{"formula": "bare AlN(10-10)", "case": "ordered monolayer of the phosphonic acid C7H9O3P (R-PO(OH)2 → RPO3H* + H*, R = benzyl, H* on a surface anion), 2.59 molecules per nm², 2 per cell", "xc": "r²SCAN+rVV10 on rev-vdW-DF2 geometries", "remark": "not checked against measurements; protons moved, so the layer isn't quite the equation's product", "per-molecule reaction energy ΔE_r (from the uncoated surface and gaseous reactant, ΔE_r < 0 favorable) [eV]": -7.48}
{"formula": "α-cristobalite SiO2(101) with 2.4 OSiMe3 and 2.4 OH per nm²", "case": "Zr atom (in a molecule with no bond to the surface; bonded to 4 N) of intact adsorbed Zr(NMe2)4, coverage 0.61 per nm²", "xc": "HSE06 ΔSCF on r²SCAN+rVV10 geometries", "remark": "not checked against measurements; one of several forms of this termination; less sure for a transition metal in a compound", "Zr 3d5/2 core-level shift vs. Zr bonded to 4 N in gas-phase Zr(NMe2)4 [eV]": -0.64}
{"formula": "interstitial C in the subsurface of Al-terminated NiAl(100)", "case": "1.5 C atoms/nm², most stable site up to 2.15 Å deep", "xc": "rev-vdW-DF2", "remark": "a host atom moved far off its site; metastable, as a structure with a displaced host atom lies lower", "maximum displacement of the host atoms [Å]": 1.42, "E_strain(host) [eV]": 1.17}
{"formula": "amorphous In-Ga oxide (In:Ga = 2:1)", "case": "Ga atom (bonded to 4 O; 3.91 Å from the defect) at an O vacancy holding two H (charge +2; as one H on metal and a hydroxyl; the missing O was bonded to 1 In and 2 Ga; nearest metals Ga at 1.8 Å, Ga at 2.0 Å, In at 2.6 Å, In at 3.3 Å and In at 3.3 Å)", "xc": "r²SCAN", "remark": "such values missed their lab check; a learned potential made the glass; includes a lasting rearrangement of the glass", "⁷¹Ga quadrupole coupling C_Q (eQV_zz/h) [MHz]": 21.3, "EFG asymmetry parameter η": 0.48}
{"formula": "Ge(100)-(2×1) slab fully I-capped at the dimers, one I per dimer atom", "case": "etch step (*Ge)2(*GeI)GeI + I(g) → (*Ge)2GeI2 + *GeI• (I• breaking the Ge-Ge dimer bond), 1.28 nm² cell", "xc": "HSE06-D3(BJ)//r²SCAN+rVV10", "remark": "this method missed its lab check on barriers; a barrierless path may exist; its electronic state is in doubt; semilocal DFT tends to lower or remove radicals' barriers; without the halogen atom's spin-orbit coupling", "E_TS relative to the separated reactants [eV]": 0.32}
{"formula": "otherwise H-terminated GaN(0001)", "case": "reaction GeH4(g) + NH2* → NH(GeH3)* + H2(g) (exchange with a surface group; the two bonds swap partners) at a surface Ga atom, H on three top atoms in four, a neighbouring Ga bears H, 1.05 nm² cell", "xc": "transition-state theory on r²SCAN+rVV10", "remark": "not checked against measurements; the surface rearranged as it relaxed", "log10 of the number of barrier crossings per second per free site from the gas at 1 Torr, 700 °C": 2.7, "log10 of the number of barrier crossings per second per free site from the gas at 1 Torr, 900 °C": 2.7, "log10 of the number of barrier crossings per second per free site from the gas at 1 Torr, 1100 °C": 2.8, "log10 k (s⁻¹) for barrier crossing starting from an intermediate, 700 °C": 6.3, "log10 k (s⁻¹) for barrier crossing starting from an intermediate, 900 °C": 7.4, "log10 k (s⁻¹) for barrier crossing starting from an intermediate, 1100 °C": 8.2}
{"formula": "HfZrO₄", "sg": "Cmmm", "case": "Ptᵢ defect, in the growth that favours it most, with chemical potentials relative to the elements of 0 eV for Pt", "xc": "r²SCAN with HSE06 band edges", "remark": "a lower state may be missing; an unsure finite-size correction; not checked against measurements", "formation energy at the VBM for charge state +4 [eV]": -5.04}
{"formula": "3C-SiC", "sg": "F4̄3m", "case": "Mn_Si defect, 3C polytype, charge +1, spin 1, about Td symmetry, nucleus: Si with 4 C at 1.88 to 1.91 Å, 3.1 Å from the atom with the most spin, mean of 12 alike", "xc": "HSE", "remark": "may be spin-contaminated; the isotropic part lacks core polarization", "eigenvalue of A(²⁹Si) closest to zero [MHz]": -13.8, "²⁹Si hyperfine parameter A_2 (principal values ordered by magnitude) [MHz]": -14.3, "²⁹Si principal hyperfine coupling constant of largest magnitude [MHz]": -17.4}
{"formula": "gaseous Hf(NMe2)3(SMe)", "case": "name: tris(dimethylamido)(methanethiolato)hafnium", "xc": "ωB97M-V without VV10//ωB97X-D3(BJ)", "μ_tot [D]": 2.33}
{"formula": "short-circuited Mo(110)/wurtzite Al₀.₆₇Sc₀.₃₃N(0001)/Mo(110) capacitor", "case": "8 cation planes thick, ordered alloy with zigzag chains of the rarer cation, bcc Mo strained to fit the film, abrupt single-domain model, with Hf in place of all the outermost cations at its top interface, polarized toward the top interface, planes counted from the interface that the polarization points away from", "xc": "r²SCAN+rVV10", "remark": "not checked against measurements", "LDOS at E_F (cation plane 7) [per eV per cation]": 0.0083, "LDOS at E_F (cation plane 8) [per eV per cation]": 0.29}
{"formula": "amorphous In-Ga-O with In:Ga = 1:1", "case": "O atom (bonded to 1 In and 2 Ga; 3.71 Å from the defect) at an O vacancy holding one H (charge +1; as H on metal; the missing O was bonded to 1 In and 2 Ga; nearest metals Ga at 1.9 Å, In at 2.2 Å, Ga at 2.4 Å, Ga at 2.9 Å and Ga at 3.5 Å)", "xc": "LAK on r²SCAN geometries", "remark": "such values missed their lab check; a learned potential made the glass", "¹⁷O QCC (C_Q) [MHz]": 4.07}
{"formula": "Sr- and Nb-codoped o-ZrO₂ (Pca2₁), Sr at 6.25% and Nb at 12.5% of the cation sublattice", "case": "stress-free, one quasi-random Zr26Nb4Sr2O64 cell", "xc": "HSE06 on r²SCAN+rVV10 geometries", "remark": "not checked against measurements", "calculated band-gap energy (counting any defect levels) [eV]": 4.57}